ωB97X-D3(BJ) run on gas-phase protolysis Ni(CH2CHCH2)Cp + CH3CH2OH → Ni(CH2CHCH2)(CH3CH2O) + CpH finished: distance between the Ni and C atoms of the reacting bond in the first reactant = 2.08 Å, Mayer's bond order for the reacting nickel-carbon bond in the first-listed reactant = 1.74, q_Hirshfeld(Ni) in the first reactant = 0.10 e, d(H–O) of the reacting bond in the second reactant = 0.96 Å, MBO(H–O) for the reacting bond in the second reactant = 0.98